DFT results

Crystal & Case & Method & Electron affinity [eV] \\
\hline
MoSe2 & sheet & GGA-PBE & 3.9 \\